Simulation summary

nitratine (NaNO₃) in #167
functional: phonons at Γ and the response to a field (r²SCAN+rVV10)
static permittivity, as AMSET was given it: 5.5
polar phonon's effective energy: 26 meV

Cr2TiTe4 in C2/m
functional: r²SCAN+rVV10
energy of formation: -0.6 eV per atom

Ba₂GeSe₂S₂ in #40
functional: PBEsol, with HSE06's band energies
acoustic phonons' share of the electrons' resistance, to the nearest 5%: 5 %
momentum relaxation time of electrons: 10 fs
electron mobility from full matrix elements, along the best axis: 29 cm²/(V s)
size of the Seebeck coefficient with 10¹⁸ electrons per cm³, by that model: 410 μV/K
electrons' density-of-states mass on HSE06's bands: 0.61 mₑ
acoustic phonons' share of the holes' resistance, to the nearest 5%: 5 %

Pd₃Mo in #166
functional: r2SCAN
volume: 15 Å³ per atom

ZnS in #160
functional: the Bethe-Salpeter equation for an X-ray absorption spectrum (on r²SCAN's bands)
cross-section at the first peak of the S K edge by the Bethe-Salpeter equation: 0.31 Mb

NaInSe2 in R-3m
functional: r²SCAN+rVV10
net moment: 0.0 μB per atom

ZnNa₂GeO₄ in #7
functional: Boltzmann equation in the hybrid HSE06
share of the lattice thermal conductivity that is tunnelling between modes at 300 K by the Boltzmann equation in HSE06: 4.91 %
ratio of the best direction's lattice thermal conductivity to the worst's at 300 K by the Boltzmann equation in HSE06: 1.33
lattice thermal conductivity in its worst direction at 300 K by the Boltzmann equation in HSE06: 6.10 W/(m K)
mean width of the phonons, as a share of their frequency, at 300 K by the Boltzmann equation in HSE06: 2.11 %
mean lattice thermal conductivity in HSE06 at 300 K: 7.1 W/(m K)

TiMo3N4 in Pm-3m
functional: r2SCAN
mean absorption of a small sphere in water from 400 to 700 nm: 19.4 μm² per μm³

NbTi₂Sb (0 0 1) in #123
functional: r2SCAN
surface energy: 1.3 J/m²

NiMgGe₂O₆ in #15
functional: r²SCAN+U
density: 4.98 g/cm³
energy above competing phases: 13 meV/atom

AgSbTe2 in R-3m
functional: r2SCAN
energy of formation: -0.1 eV per atom
experimental value: AgSbTe2 (Fm-3m): formation enthalpy = -44.5 kJ/mol (298 K, EMF)

AlTa₃C (0 2 3) in #63
functional: r2SCAN
surface energy: 2.9 J/m²

Al₃Fe₃Mn₂ (0 0 1) in #71
functional: r2SCAN
surface energy: 1.8 J/m²

ZnSrO₂ in #62, temperature: 300
functional: Boltzmann equation in PET-MAD, on a structure that the potential relaxed and DFT didn't
mean lattice thermal conductivity at 300 K by the Boltzmann equation in a learned potential: 5.19 W/(m K)
lattice thermal conductivity in its best direction at 300 K by the Boltzmann equation in a learned potential: 6.80 W/(m K)
lattice thermal conductivity in its worst direction at 300 K by the Boltzmann equation in a learned potential: 3.51 W/(m K)
ratio of the best direction's lattice thermal conductivity to the worst's at 300 K by the Boltzmann equation in a learned potential: 1.93
mean lattice thermal conductivity with one isotope of each element at 300 K by the Boltzmann equation in a learned potential: 5.24 W/(m K)
mean width of the phonons, as a share of their frequency, at 300 K by the Boltzmann equation in a learned potential: 2.83 %

Na6OTe2 in P-3m1
functional: r2SCAN
density: 3.25 g/cm³
energy above competing phases: 22 meV/atom
cohesive energy: 2.72 eV/atom

TaZr₄C₄ in #87
functional: PBEsol
energy of formation: -0.8 eV per atom